First-principles data

Within r²SCAN+rVV10, MgAu(110) [Pm-3m]/InF3(10-14) [R-3c], coincidence cell 4 (remark: this method failed a lab check: work of separation) is found to have a work of separation of 2.15 J/m².
Within r²SCAN+rVV10, BaMg2P2(10-11) [P-3m1]/InP(110) [F-43m] is found to have a work of separation of 0.607 J/m², a shortest nearest-neighbor distance across the interface of 2.47 Å and a potential step due to the interface dipole of -1.56 eV.
Within r²SCAN+rVV10 with HSE06 band edges, Pna21 MgGeN2(010) on Fm-3m AgCl(110) is found to have an Ev(MgGeN2) - Ev(AgCl) of -0.214 eV and an Ec(MgGeN2) - Ec(AgCl) of 1.59 eV.
Within r²SCAN+rVV10, Pm-3m TlBr(110) on I-42d CuGaS2(101) is found to have a work of separation of 0.504 J/m², a shortest nearest-neighbor distance across the interface of 2.47 Å and a potential step due to the interface dipole of -1.53 eV.
a vertical HfS3/WSeTe heterostructure of monolayers was studied in r²SCAN+rVV10 with HSE06 band edges (remark: unreliable, as it has next to no gap), where its Ec(HfS3) - Ec(WSeTe) equals -1.40 eV.
Within r²SCAN+rVV10, I41/amd Mo2N(001) on Pm-3m SrTiO3(100) (remark: this method failed a lab check: work of separation) is found to have a work of separation of 2.25 J/m².
a vertical CdI2/HfSeS heterostructure of monolayers was studied in r²SCAN+rVV10 with HSE06 band edges (remark: this method failed a lab check: barrier for holes), where its Ev(HfSeS) - Ev(CdI2) equals 0.526 eV.
WSe2(0001) [P63/mmc]/ScAlN2(100) [Pmc21] [wurtzite (11-20)] was studied in r²SCAN+rVV10, where its work of separation equals 0.510 J/m², its shortest nearest-neighbor distance across the interface equals 2.95 Å and its potential step due to the interface dipole equals 0.571 eV.